CuSiO3 [No. 62] | r2SCAN+U | E_form -2.11 eV atom⁻¹
TlCuO2 [No. 166] | r2SCAN meta-GGA | E_form -0.66 eV atom⁻¹